Zr3Ga5 (Cmcm), r2SCAN structure, axes b < a < c | r2SCAN meta-GGA | ballistic conductance per unit area across the (001) plane: 0.350 ×10¹⁵ S/m² | ballistic conductance per unit area across the (100) plane: 0.313 ×10¹⁵ S/m² | ballistic conductance per unit area across the (010) plane: 0.311 ×10¹⁵ S/m² | ballistic conductance per unit area across the (110) plane: 0.312 ×10¹⁵ S/m² | ballistic conductance per unit area across the (101) plane: 0.334 ×10¹⁵ S/m² | ballistic conductance per unit area across the (011) plane: 0.333 ×10¹⁵ S/m²
Si(111) capped by a monolayer of H, one on each topmost Si, etch step (*Si)GeI3 + HCl(g) → *SiH + GeI3Cl(g) (HCl breaking the last Ge-Si back bond), surface area of 1.15 nm² per cell | HSE06-D3(BJ)//r2SCAN+rVV10 (remark: not checked against measurements) | energy of adsorption before the reaction step (negative if bound): -0.28 eV | energy change of reaction, separated reactants to products after desorption: 0.56 eV | reaction energy from the separated reactants to the adsorbed products, before desorption: 0.12 eV | E_des of the gaseous product: 0.44 eV
an O vacancy with added SH near the interface of amorphous Al2O3 on amorphous InGaZnO4, 0.6 Å into the amorphous Al2O3 from interface 1 | HISS (remark: one site in one model; a lower structure may be missing; the passivant doesn't stay bonded at the defect; includes a wider rearrangement of the stack; an unsure charge correction; not checked against measurements) | SH binding energy E_b (free-radical reference, E_F at the a-InGaZnO₄ VBM, positive = bound): 3.96 eV
gaseous TaO(OMe)3, name: trimethoxooxotantalum | PBE0-D3(BJ)//ωB97X-D3(BJ) (remark: not checked against measurements) | first vertical ionization energy: 9.81 eV | adiabatic ionisation potential (AIP): 9.17 eV
Cu4 La3 O2 P4 (I4/mmm), r2SCAN-relaxed structure | r2SCAN meta-GGA | v_F (Fermi-surface average): 4.90 ×10⁵ m/s
Al(C₂H₅)Br₂* on γ-TiAl(110) with Al termination | r2SCAN+rVV10//rev-vdW-DF2 (remark: the same calculation in rev-vdW-DF2 missed its lab check; the slab's lower magnetic state isn't used) | adsorbate binding energy (negative = attractive): -1.99 eV | formation energy taking Al(s), HBr(g), CH₄(g) and H₂(g) as the reference states: -2.66 eV
HfF₄ (100), reaction Hf(OiPr)* + 3 F* → Hf vacancy + HfF3(OiPr)(g) at a top Hf atom (originally bonded to 6 F), surface area of 1.52 nm² per cell | ωB97M-V//r2SCAN+rVV10 (remark: not checked against measurements) | E_des of the etch product: 4.19 eV
Zn substituting for one Mo atom at a depth of 3.1 Å in Si-terminated tetragonal MoSi₂(112) | r2SCAN+rVV10 on rescaled rev-vdW-DF2 geometries (remark: the same calculation in rev-vdW-DF2 missed its lab check on pure metals) | Zn_Mo defect formation energy with chemical potentials from solid Zn and solid Mo: 3.24 eV | segregation energy E_seg with respect to the same type of site at a depth of 5.0 Å (negative if this site is favoured): -0.47 eV
bare Ru(0001) slab, S atom (in CH3O2S; bonded to 2 O and C, and to Ru of the surface) of reacted MeSO3H (split into CH3O2S (on Ru) and OH (on Ru)), surface coverage 0.99 nm⁻² | PBEsol ΔSCF on r2SCAN+rVV10 geometries (remark: its lab check passed, but had no case like this; other products may be lower) | S 2p3/2 core-level binding energy relative to E_F (calibrated against one experimental peak): 166.10 eV
Mo(110) (clean surface), reaction BuNH2 → C4H10N* + H* (by N-H scission; BuNH2 = butylamine), A = 1.12 nm² per cell | r2SCAN+rVV10 | Bader charge on the reacting N atom in the transition state: -1.14 e | Bader charge on the reacting H atom in the transition state: 0.04 e
alpha-quartz SiO2 (P3221), Br on O's site | r2SCAN meta-GGA | number of unpaired electrons (q = +1): 0.0 | number of unpaired electrons (q = 0): 1 | number of unpaired electrons (q = -1): 0.0 | m_loc(Br), q = 0, PAW-sphere projection: 0.00 μ_B
CsCl-type RuSi (Pm-3m), r2SCAN structure | HSE06 + Boltzmann transport with a constant mean free path (remark: the same calculation in r2SCAN missed its lab check; the mean Hall coefficient's sign depends on the scattering that is assumed) | normal Hall coefficient at 295 K (low field, negative for n-type conduction): -2.05 ×10⁻¹⁰ m³/C
amorphous-phase Ga₂O₃, Ga atom (bonded to 6 O; 3.98 Å from the defect) at an O vacancy (charge +2; the missing O was bonded to 3 Ga; nearest metals Ga at 2.4 Å, Ga at 2.5 Å, Ga at 2.6 Å, Ga at 3.5 Å and Ga at 3.5 Å) | HSE06 on r2SCAN geometries (remark: such values missed their lab check; a learned potential made the glass; includes a lasting rearrangement of the glass) | ⁷¹Ga quadrupolar coupling constant C_Q: -20.8 MHz
hydrogen interstitial in the subsurface region of Cu(111), H: 2.0 at./nm², strongest-binding site 2.15–4.3 Å deep | rev-vdW-DF2 | z(H) − z(top atoms of clean surface): -3.10 Å | closest hydrogen–copper contact distance: 1.84 Å | atoms-in-molecules (AIM) charge of hydrogen: -0.22 e
gaseous SbFBr, name: bromofluoroantimony | CCSD(T)//ωB97X-D3(BJ) (remark: not checked against measurements) | first vertical ionization energy: 8.34 eV | adiabatic ionisation potential (AIP): 8.28 eV | vertical electron affinity: 1.51 eV
amorphous multicomponent oxide with In, Ga and Zn cations in a mole ratio of 1:1:4, O atom (neighbours Zn at 2.01 Å (which has 4 O), In at 2.10 Å (5 O), Zn at 2.10 Å (5 O), In at 2.17 Å (5 O)), defect-free quenched configuration #3, spectral broadening 1 eV, measured ZnO peak used as the energy calibration standard | r2SCAN with a full core hole (remark: such values missed their lab check; a learned potential made the glass) | oxygen K-edge XAS onset (0.25 Mb cross-section threshold): 531.36 eV | center of gravity of the O K-edge absorption from 528 to 548 eV: 538.60 eV | X-ray absorption peak energy E_p (O K edge, 1st of 5 peaks): 532.9 eV | energy of the 2nd of 5 peaks in the O K-edge XANES: 535.8 eV | energy of the 3rd of 5 absorption maxima at the oxygen K edge: 538.6 eV | photon energy of the 4th of 5 absorption maxima at the oxygen K edge: 540.3 eV